First-principles data

reaction Ni2Al3(s) + Ni(EtCp)2(g) → 3 NiAl(s) + 19/2 C(s) + 9/2 CH4(g)
functional: rev-vdW-DF2
remark: this method missed its lab check, putting depositions too far uphill
ZPE-uncorrected reaction energy (electronic energies only): -6.59 eV
ΔG at 200 °C with each gas at 1 bar: -8.70 eV
ΔG at 300 °C with each gas at 1 bar: -9.09 eV
ΔG at 400 °C with each gas at 1 bar: -9.46 eV